Calculated properties

| Crystal | Space group | Theory | Volume [Å^3/atom] |
|---|---|---|---|
| cubic MnPtAgSn | F-43m, No. 216 | MACE-MPA-0 (machine-learned potential) | 17.4 |
| Ga2AlP3 | P3m1 | PET-OMat-S (machine-learned potential) | 20.9 |
| Sn2CGe | P3m1 | DFT (LDA) | 20.8 |
| rhombohedral B2NP | R3m, No. 160 | AM05 | 8.7 |